Calculated properties

## MnCuGa (P6$_3$/mmc)
r²SCAN results
a-axis lattice constant: 4.162 Å
length of lattice vector c: 5.429 Å
density ρ: 7.675 g/cm3
mean nearest-neighbour distance: 2.507 Å
smallest first-neighbour distance of copper: 2.403 Å
longest center-to-vertex distance in the Cu coordination polyhedron: 2.760 Å

## Rb$_2$InBi (Cmcm)
HSE06 results
remark: without LO-TO splitting
highest Γ-point phonon frequency: 111 cm-1

## MgLaCu2P2 (P-3m1)
HSE06 results
calculated bandgap energy: 0.0 eV

## Heusler ZrNi2In (Fm-3m)
TM results
ΔE$_f$: -0.5 eV per atom

## Y$_2$AlGaO$_6$ (P2$_1$/c)
HISS results
V/N: 10 Å³ per atom

## YZnGa (P6$_3$mc)
r²SCAN results
a-axis lattice constant: 4.381 Å
length of lattice vector c: 7.202 Å
density ρ: 6.215 g/cm3
mean nearest-neighbour distance: 2.705 Å
smallest first-neighbour distance of yttrium: 2.960 Å
longest center-to-vertex distance in the Y coordination polyhedron: 3.601 Å

## VTaNbIr (F-43m)
GGA-PBEsol results
lowest Γ-point phonon frequency excluding acoustic modes (imaginary reported as negative): 154.0 cm-1

## CaAl$_2$C$_2$ (P-3m1), (0001) plane strained biaxially by -3.6%
HSE06 results
calculated minimum direct band gap: 2.802 eV